DFT results

Formula	Space group	experiment	Functional	Remark	Bulk modulus [GPa]
orthorhombic YAgHfS4	Imma	-	PBEsol	-	72
tungstenite (tungsten disulfide)	P63/mmc	bulk modulus 61 GPa	r2SCAN+rVV10	-	60
Hf4Ru5Sn	P4/mmm	-	PBEsol	-	213
Ti6SnGePt	P-6	-	PET-OMat-S (machine-learned potential)	-	125
K2SiAs2	Ibam	-	MACE-MPA-0+D3(BJ) (machine-learned potential)	-	33
monoclinic Y2VIr2Rh	C2/m	-	PET-OMAD-S (machine-learned potential)	-	165
monoclinic Mg3Lu2ScN3O3	C2/m	-	r2SCAN	-	176
orthorhombic ZrTi3Ta2Ge4	Amm2	-	PET-OMat-S (machine-learned potential)	-	147
Hf3Rh2CuGaAl2	Amm2	-	PBEsol	-	160
tetragonal Ba2Sr2P2O	I4/mmm	-	r2SCAN	-	50
cubic Co2AlSi	Fm-3m	-	r2SCAN	-	221
rhombohedral PtAg2Cu4	R3m	-	EAM (force field)	-	123
In3GaSe4	Pm-3m	-	r2SCAN	-	61
Al2SnSe	I-42d	-	r2SCAN	-	52
tetragonal V2MnRu3	P4/mmm	-	r2SCAN	not the ground state	221
tetragonal ZnCuO2	P4/mmm	-	vdW-DF-C09	doubtful: the differences between the cells may be largely numerical noise or rounding	210
cubic ZrRhCuIn	F-43m	-	PBEsol	-	157
cubic MnIrCoGe	F-43m	-	PET-OMat-S (machine-learned potential)	-	186
tetragonal Zn2In3	P4/mbm	-	PBEsol	-	53
cubic TiPdNiAl	F-43m	-	PBEsol	-	176
tetragonal Ta2NbMo3	P4/mmm	-	PET-OMat-S (machine-learned potential)	-	218
Nb3MoRu2	P4/mmm	-	PET-OMat-S (machine-learned potential)	-	219
rhombohedral Sr3LaNi8	R3m	-	SevenNet-0 (machine-learned potential)	-	88
NbCo4Al5	P4/mmm	-	MACE-MPA-0 (machine-learned potential)	-	187